First-principles data

(11$\bar{2}$0) BaSbAs surface (P3m1, no. 156), 9.6 Å film by DFT-LDA -> work function 3.69 eV
In$_{2}$SbSe (P4/mmm, no. 123), lead at the indium position (next to 2 Sb and 4 Se), 1 in 16 by r2SCAN meta-GGA -> density of states within about 0.4 eV of the Fermi level 0.303 states/eV per atom
Hf$_{4}$AlC$_{3}$ (P6$_{3}$/mmc, no. 194) by LDA (VWN) -> density of states within about 0.4 eV of the Fermi level 0.222 states/eV per atom
Ga$_{4}$Al$_{4}$Te$_{3}$Se$_{5}$ (P3m1, no. 156), antimony at the selenium position (site 2 of 5), 1 in 20 by r2SCAN+D3(BJ) -> net spin moment of the cell 1 μB, largest spin moment on one atom 0.181 μB
(100) Ti$_{3}$Ag surface (P4/nmm, no. 129), 4.3 Å film by r2SCAN meta-GGA -> theoretical band gap 0.00 eV
(100) Pt$_{4}$Pd$_{4}$Bi surface (I4/mmm, no. 139), 8.5 Å film by r2SCAN meta-GGA -> theoretical band gap 0.00 eV
(110) CsLiSeO$_{4}$ surface (F$\bar{4}$3m, no. 216), 5.8 Å film by r2SCAN meta-GGA -> ionization potential 5.94 eV
SrYSb (I4/mmm, no. 139) by PET-MAD-S 1.6 (machine-learned potential) -> elastic constant C44 25.25 GPa, Poisson's ratio (Hill average) 0.237
Ca$_{2}$Rh$_{4}$AlSi$_{3}$ (P$\bar{4}$m2, no. 115), neutral aluminum vacancy defect, 40-atom cell by r2SCAN meta-GGA -> density of states within about 0.4 eV of the Fermi level 0.387 states/eV per atom
Ti$_{2}$CrZn (P4/mmm, no. 123), molybdenum at the titanium position, 1 in 16 by r2SCAN+SOC -> density of states within about 0.4 eV of the Fermi level 0.913 states/eV per atom
Ni$_{5}$Pd$_{3}$Au$_{6}$Al$_{2}$ (C2, no. 5) by PET-OMat-S (machine-learned potential) -> transverse speed of sound in a polycrystal 1.731 km/s, elastic Debye temperature 237.9 K
Pd$_{3}$AgZn (C2/m, no. 12), cadmium at the silver position, 1 in 6 by DFT (PBEsol) -> density of states within about 0.4 eV of the Fermi level 0.458 states/eV per atom